Simulation summary

Q: What does DFT-r2SCAN give for a 2D slab of La₂O₂Bi₂Se₃S (remark: doubtful: it includes the strain energy of another functional's geometry)?
A: The enthalpy of mixing from the two-dimensional end members LaOBiS₂ and LaOBiSe₂ of the same structure type is -8.933 meV per atom.